At the r2SCAN+U+rVV10 level, CsKVBr6 (Cm) shows a 4p-projected electron count per Br site in the occupied bands of 5.5 and a centroid of the occupied Br 4p PDOS (E_VBM = 0) of -1.69 eV.

At the r2SCAN+rVV10 level, Rb2NbCl5F (I4mm) shows a 2p-projected electron count per F site in the occupied bands of 5.5 and a centroid of the occupied F 2p PDOS (E_VBM = 0) of -6.25 eV.

At the r2SCAN+U level, Ba2TiO3F (P4/nmm) shows a 5p-projected electron count per Ba site in the occupied bands of 5.8, a centroid of the occupied Ba 5p PDOS (E_VBM = 0) of -13.70 eV, a 3d-projected electron count per Ti site in the occupied bands of 2.2, a centroid of the occupied Ti 3d PDOS (E_VBM = 0) of -3.34 eV, a 2p-projected electron count per O site in the occupied bands of 5.1 and a centroid of the occupied O 2p PDOS (E_VBM = 0) of -4.40 eV.

At the r2SCAN+U level, Pb2V3O9 (Cc) shows a 6s-projected electron count per Pb site in the occupied bands of 1.9, a centroid of the occupied Pb 6s PDOS (E_VBM = 0) of -6.22 eV, a 6p-projected electron count per Pb site in the occupied bands of 0.8, a centroid of the occupied Pb 6p PDOS (E_VBM = 0) of -4.30 eV, a 3d-projected electron count per V site in the occupied bands of 2.9 and a centroid of the occupied V 3d PDOS (E_VBM = 0) of -4.13 eV.

At the DFT (r2SCAN) level, Ti2Ir3Ga2 (R-3m) shows a 3d-projected electron count per Ti site in the occupied bands of 2.8, a mean energy of the filled titanium 3d states measured from the Fermi level of -3.04 eV, a 5d-projected electron count per Ir site in the occupied bands of 8.0, a mean energy of the filled iridium 5d states measured from the Fermi level of -3.54 eV, a 4s-projected electron count per Ga site in the occupied bands of 1.1 and a mean energy of the filled gallium 4s states measured from the Fermi level of -7.37 eV.

According to DFT (r2SCAN), LiBeH3 (P-1) has a 1s-projected electron count per H site in the occupied bands of 1.2 and a centroid of the occupied H 1s PDOS (E_VBM = 0) of -2.06 eV.

At the DFT (r2SCAN) level, CaCuF5 (C2/c) shows a 3d-projected electron count per Cu site in the occupied bands of 8.6, a centroid of the occupied Cu 3d PDOS (E_VBM = 0) of -3.41 eV, a 2p-projected electron count per F site in the occupied bands of 5.7 and a centroid of the occupied F 2p PDOS (E_VBM = 0) of -1.98 eV.

According to DFT (r2SCAN), PdCuAuAl (F-43m) has a 3p-projected electron count per Al site in the occupied bands of 2.5 and a mean energy of the filled aluminum 3p states measured from the Fermi level of -4.16 eV.

At the DFT (r2SCAN) level, Pt2TaGa (P4/mmm) shows a 5d-projected electron count per Pt site in the occupied bands of 8.9, a mean energy of the filled platinum 5d states measured from the Fermi level of -4.44 eV, a 5d-projected electron count per Ta site in the occupied bands of 4.0, a mean energy of the filled tantalum 5d states measured from the Fermi level of -2.99 eV, a 4s-projected electron count per Ga site in the occupied bands of 1.1 and a mean energy of the filled gallium 4s states measured from the Fermi level of -8.25 eV.

According to DFT (r2SCAN), Zr4Co3 (C2/m) has a 4d-projected electron count per Zr site in the occupied bands of 3.1, a mean energy of the filled zirconium 4d states measured from the Fermi level of -2.07 eV, a 3d-projected electron count per Co site in the occupied bands of 7.9 and a mean energy of the filled cobalt 3d states measured from the Fermi level of -2.03 eV.

According to r2SCAN+rVV10, TlAuCl5 (P-1) has a 6s-projected electron count per Tl site in the occupied bands of 1.5, a centroid of the occupied Tl 6s PDOS (E_VBM = 0) of -3.88 eV, a 6p-projected electron count per Tl site in the occupied bands of 1.0, a 5d-projected electron count per Au site in the occupied bands of 9.0, a centroid of the occupied Au 5d PDOS (E_VBM = 0) of -3.81 eV and a 3p-projected electron count per Cl site in the occupied bands of 5.3.

At the DFT (r2SCAN) level, CaAuZn2Si (I4mm) shows a 5d-projected electron count per Au site in the occupied bands of 9.8, a mean energy of the filled gold 5d states measured from the Fermi level of -5.09 eV, a 3d-projected electron count per Zn site in the occupied bands of 10, a mean energy of the filled zinc 3d states measured from the Fermi level of -7.52 eV, a 3p-projected electron count per Si site in the occupied bands of 4.1 and a mean energy of the filled silicon 3p states measured from the Fermi level of -2.94 eV.